DFT results

With PBEsol + a Boltzmann size-effect model, we obtain for C54 TiGe2 (Fddd) (averaged over orientations, single crystal with fully diffuse surfaces, with a the shortest axis and c the longest) (remark: not checked against measurements; its bulk resistivity comes from a calculation that missed its lab check) a square-wire resistivity at 295 K and 5 nm linewidth of 41.2 uOhm cm, a square-wire resistivity at 295 K and 10 nm linewidth of 27.0 uOhm cm, a square-wire resistivity at 295 K and 20 nm linewidth of 19.8 uOhm cm and a square-wire resistivity at 295 K and 50 nm linewidth of 15.6 uOhm cm. Calculations on gamma-TiAl ((101) single crystal, in-plane transport perpendicular to [010], fully diffuse surface scattering (p = 0)) with r2SCAN + a Boltzmann size-effect model (remark: not checked against measurements; its bulk resistivity comes from a calculation that missed its lab check) yield a square-wire resistivity at 295 K and 5 nm linewidth of 44.0 uOhm cm, a square-wire resistivity at 295 K and 10 nm linewidth of 32.2 uOhm cm and a square-wire resistivity at 295 K and 20 nm linewidth of 26.2 uOhm cm.